First-principles data

According to r2SCAN ΔSCF on r2SCAN+rVV10 geometries, a surface Hf atom (bonded to 6 O; 0.8 Å below the adsorbate-free surface's top heavy atom) beside intact adsorbed acetic acid on bare monoclinic HfO2(001) (coverage 0.95 per nm²) (remark: its lab check passed, but had no case like this; the surface is metastable, as it has a lower form; at best metastable, as a reacted form is lower; a bond of the surface opens; less sure for a transition metal in a compound) has a XPS chemical shift of Hf 4f7/2 from the substrate component of 0.17 eV, a Hf 4f7/2 initial-state shift vs. the substrate line of 0.00 eV and a relaxation contribution to the Hf 4f7/2 chemical shift with respect to the substrate peak of 0.17 eV.